{"compound": "CH3 coadsorbed with EtCp on Ir(211) (EtCp preadsorbed at 1.6 nm⁻²)", "system": "1.82 nm² surface supercell", "method": "optB88-vdW//rev-vdW-DF2", "remark": "the same calculation in rev-vdW-DF2 missed its lab check on clean surfaces; the clean surface's cell may differ in width", "shift in adsorption energy vs. the clean surface (positive if weaker) [eV]": 0.09}
{"compound": "monoclinic hafnium(IV) oxide", "space_group": "P2_1/c, No. 14", "system": "N–Ba complex (NO–BaHf), charge +2, spin 1/2, on the O site with 3 Hf at a mean 2.08 Å, about C1 symmetry, nucleus: Hf with 7 O at 2.06 to 2.23 Å and 1 N at 2.67 Å, 2.67 Å from the atom with the most spin", "method": "DD-PBE0 on HSE06 geometries", "Voronoi atomic spin population ρ [electrons]": 0.013}
{"compound": "clean InP(110)", "system": "reaction Ga(C2H5)3(g) → Ga(C2H5)2* + C2H5* (dissociative adsorption; Ga(C2H5)2 goes to the P atom and C2H5 to the In atom) at two bonded surface atoms (bare In and bare P), 1.47 nm² cell", "method": "rev-vdW-DF2//r²SCAN+rVV10", "remark": "not checked against measurements", "pre-reaction adsorption energy (negative = energetically favorable) [eV]": -1.34, "reaction energy relative to the separated reactants [eV]": -1.34}
{"compound": "a-InGaZnO4", "system": "reaction Ga-O + CH3OH → Ga-OCH3 + H-O of one molecule with one Ga-O bond, Ga–O scission at a site chosen as representative, 2.01 Å bond, target Ga bound to 5 O, leaving-group O shared by 2 Ga and 2 Zn at 89°, 106° and 126° to the cleaved bond", "method": "rev-vdW-DF2 on r²SCAN+rVV10 geometries", "remark": "the same calculation in r2SCAN+rVV10 missed its lab check on reaction energies; a learned potential made the glass; other bonds change too; the search is unsure in glasses with a metal; the molecule falls apart with no barrier; includes a lasting rearrangement of the glass", "reaction energy relative to the gas-phase molecule and the pristine glass (negative = exothermic) [eV]": 1.85}
{"compound": "polar orthorhombic Hf0.5Zr0.5O2(111) thin film (space group Pca2_1) with platinum (111) top and bottom electrodes shorted together", "system": "6 cation planes thick, ordered alloy, fcc Pt strained to fit the film, abrupt single-domain model, polarization counted from cubic fluorite, with 1 O added for each outermost cation at its top interface, polarized away from the top interface", "method": "HSE06 band edges on the r²SCAN+rVV10 line-up", "remark": "this method missed its lab check; an electrode reconstructed", "Φn (P pointing away from the interface) [eV]": 3.48, "electron barrier Φe at the interface with positive bound polarization charge [eV]": 2.83, "Φp (P pointing away from the interface) [eV]": 2.25, "p-type SBH (polarization into the interface) [eV]": 2.90}
{"compound": "a-As2Se3", "system": "reaction As-Se + HCl → As-Cl + H-Se of one molecule with one As-Se bond, for one representative 2.42 Å As–Se bond, attacked As coordinated by 3 Se, leaving Se by 2 As, As–Se–As angle 100°", "method": "r²SCAN+rVV10", "remark": "this method missed its lab check on reaction energies; a learned potential made the glass", "reaction energy relative to the gas-phase molecule and the pristine glass (negative = exothermic) [eV]": 0.29}
{"compound": "RuCp2 adsorbed on Ru(0001) precovered with 3.8 NH per nm²", "system": "1.59 nm² surface supercell", "method": "RPBE//rev-vdW-DF2", "remark": "the same calculation in rev-vdW-DF2 missed its lab check on clean surfaces", "Ead (negative = bound) [eV]": 0.16}
{"compound": "HfZrO4", "space_group": "Pc", "system": "La on Zr's site next to Y on Hf's site, polar orthorhombic phase, Hf and Zr in alternate (001) planes, charge -1, spin 1/2, about C1 symmetry, nucleus: O with 1 Hf at 2.06 Å, 1 O at 2.08 Å, 1 Zr at 2.13 Å and 1 La at 2.33 Å, with the most spin", "method": "DD-PBE0 on HSE06 geometries", "remark": "this charge is never the stable one", "a_iso(¹⁷O) [MHz]": -51.9, "¹⁷O anisotropic HFCC A_aniso (A∥ = A_iso + 2A_aniso) [MHz]": -85.3, "¹⁷O quadrupolar coupling constant CQ [MHz]": -8.99, "Voronoi atomic spin population ρ [electrons]": 0.519}
{"compound": "clean monoclinic ZrO2(-111) slab", "system": "intact adsorbed NMe3, 0.75 nm⁻² coverage", "method": "r²SCAN on r²SCAN+rVV10 geometries", "adsorption-induced vacuum level shift ΔE_vac (relative to the surface without adsorbate) [eV]": -0.68}
{"compound": "low-cristobalite SiO2(101) (single-silanol coverage: 4.9 nm⁻²)", "system": "band of the bend of OH bonded to Si (mixed with the Si-O stretch of OH bonded to Si; the lower in wavenumber of 2 such; one mode per cell) at the reacting site before the step O-HfCl3* + iPrOH → O-HfCl2(OiPr)* + HCl (earlier: HfCl4 binds at O-H and loses Cl as HCl), 1.6 nm² supercell", "method": "DFT-PBEsol", "remark": "such values missed their lab check in r2SCAN+rVV10", "harm. freq. [cm^-1]": 870}
{"compound": "gaseous Sb4", "system": "name: tetraantimony", "method": "binary-encounter-Bethe (BEB) theory on Hartree-Fock orbitals with an ωB97M-V threshold", "remark": "this method missed its lab check", "peak electron-impact total ionization cross section (TICS) [Å²]": 21.5}
{"compound": "otherwise H-covered Si(110)", "system": "band of the Si-H stretch of SiH bonded to Ge and two Si (2 modes per cell) at the reacting site after the step Si2H6(g) → Si2H5* + H* (at two bonded surface atoms (bare Si and bare Ge)), 1.3 nm² cell", "method": "rev-vdW-DF2", "remark": "the product may have lower forms", "harmonic vibrational frequency (intensity-weighted average) [cm^-1]": 2068}
{"compound": "gallium mononitride (GaN)", "system": "Gd dopant on a Ga site (GdGa), charge state q = 0", "method": "r²SCAN + T-matrix", "remark": "not checked against measurements", "first (lowest) phonon-scattering resonance frequency, from phase shifts, whether sharp or broad [THz]": 2.6}
{"compound": "oxygen vacancy (V_O) in amorphous indium magnesium oxide with In:Mg = 5:1", "system": "site-averaged (8 sites, 4 In per O site), EF = CBM, vs ½O2", "method": "DFT-HSE06", "remark": "a learned potential made the glass; not checked against measurements", "E^f (q = +2) [eV]": 1.90}
{"compound": "one He atom on free-standing 1H-MoSe2 monolayer containing one O_Se substitution in the upper Se sublayer", "method": "RPBE-D3(0) on r²SCAN+rVV10 geometries", "remark": "r2SCAN+rVV10 missed its lab check on the few such cases measured", "E_ads in the upper-side physisorption well (negative = bound) [eV]": -0.037}
{"compound": "Ge(111) with a monolayer of H (one on each outermost Ge atom)", "system": "etch step (*Ge)GeH2F + HF(g) → *GeH + GeH2F2(g) (HF breaking the last Ge-Ge back bond), 1.25 nm² supercell", "method": "r²SCAN+rVV10", "remark": "this method missed its lab check on barriers", "E(TS) − E(adsorbed reactants) [eV]": 1.73, "transition state energy ETS referenced to the free reactants [eV]": 1.29, "E(TS) − E(adsorbed products) [eV]": 1.47}